Crystal, Symmetry, Case, Method, Remark, O–S separation in the most stable configuration found [Å]
Ir, "Fm-3m, #225", "O_Ir–S_Ir defect pair, with both O and S off-center,, supercell size: 108 sites", r²SCAN, "the two sharing one site, which wasn't tried, may be lower", 2.82